Computed values

| Formula | Functional | Remark | AF thermal conductivity at 600 K [W/m·K] |
|---|---|---|---|
| amorphous As20Te80 | r2SCAN+rVV10 | a learned potential made the glass; this method failed its lab check; its conductivities tend to be low | 0.140 |